Computed values

Compound; Space group; System; Method; Result; experimental value
marcasite-type osmium dinitride; -; -; DFT (r2SCAN); "density 13.34 g/cm³; energy above competing phases 460 meV/atom; cohesive energy 5.45 eV/atom; states at Fermi level 0.20 per eV per atom"; -
Fe4Rb2O7; P-31m; -; DFT (r2SCAN); "density 5.10 g/cm³; energy above competing phases 30 meV/atom; cohesive energy 4.80 eV/atom"; -
Os3NbB2; P6/mmm; -; DFT (r2SCAN); "density 15.18 g/cm³; energy above competing phases 222 meV/atom; cohesive energy 7.36 eV/atom; states at Fermi level 0.55 per eV per atom"; -
CuBiF6; P-31c; -; DFT (r2SCAN); "density 5.66 g/cm³; energy above competing phases 38 meV/atom; cohesive energy 3.53 eV/atom"; -
Fe4ThYGe4; P4/mmm; -; DFT-PBEsol; "density 8.75 g/cm³; states at Fermi level 0.82 per eV per atom"; -
Be3AsP; I212121; -; DFT (r2SCAN); "density 3.17 g/cm³; energy above competing phases 3 meV/atom; cohesive energy 3.78 eV/atom"; -
Rb4MgHgTe4; I222; -; DFT-PBE; "density 4.18 g/cm³; energy above competing phases -49 meV/atom; cohesive energy 2.35 eV/atom"; -
VRuP; Pnma; no spin; DFT (r2SCAN); "density 7.85 g/cm³; cohesive energy 5.53 eV/atom; states at Fermi level 0.37 per eV per atom"; -
Fe3Mn2Li3O8; Pc; -; DFT (r2SCAN); "density 3.88 g/cm³; energy above competing phases 12 meV/atom; cohesive energy 4.92 eV/atom"; -
Ni3NaK2O6; C2/m; -; r²SCAN+U; density 4.64 g/cm³; -
Re2Lu5O12; C2/m; -; DFT-PBEsol; "density 10.20 g/cm³; states at Fermi level 0.22 per eV per atom"; -
Pt7Co9Lu2; P4/mmm; -; DFT-PBEsol; "density 15.45 g/cm³; states at Fermi level 0.99 per eV per atom"; -
Mn3WB4; Cm; -; DFT-PBE; "density 9.15 g/cm³; energy above competing phases 44 meV/atom; cohesive energy 6.05 eV/atom; states at Fermi level 0.49 per eV per atom"; -
ZnNa2; I4/mmm; -; DFT (r2SCAN); "density 2.29 g/cm³; cohesive energy 1.09 eV/atom; states at Fermi level 0.443 per eV per atom"; -
PbCuPd; Cmcm; -; DFT (r2SCAN); "density 11.69 g/cm³; energy above competing phases 97 meV/atom; cohesive energy 3.70 eV/atom; states at Fermi level 0.34 per eV per atom"; -
Nb2AsTe2; R-3m; -; r²SCAN+rVV10; "density 7.37 g/cm³; energy above competing phases 26 meV/atom; cohesive energy 4.95 eV/atom"; -
TiMn2O5; Cmc21; -; r²SCAN+U; "density 4.29 g/cm³; energy above competing phases 58 meV/atom"; -
MgGa2Se4; I-4; -; DFT (r2SCAN); "density 4.45 g/cm³; energy above competing phases -15 meV/atom; cohesive energy 3.44 eV/atom"; -
uranium monosilicide (USi); Pnma; no spin; DFT (r2SCAN); "density 11.90 g/cm³; cohesive energy 5.42 eV/atom; states at Fermi level 1.368 per eV per atom"; USi (ζ, orthorhombic, Pnma): density = 10.4 g/cm³
NiSc4Si5; Pmmn; -; DFT (r2SCAN); "density 3.76 g/cm³; energy above competing phases 7 meV/atom; cohesive energy 5.23 eV/atom; states at Fermi level 0.40 per eV per atom"; -
Zr2PbSrS6; Pmc21; -; DFT (r2SCAN); "density 4.71 g/cm³; energy above competing phases 24 meV/atom; cohesive energy 5.07 eV/atom"; -
Ti2TaC2; C2/m; -; DFT (r2SCAN); "density 8.10 g/cm³; cohesive energy 7.38 eV/atom; states at Fermi level 0.287 per eV per atom"; -
IrTeI; P3m1; -; r²SCAN+rVV10; "density 8.86 g/cm³; energy above competing phases 58 meV/atom"; -
Rb3Sb3As4; R3; -; DFT (r2SCAN); "density 3.08 g/cm³; cohesive energy 2.50 eV/atom"; -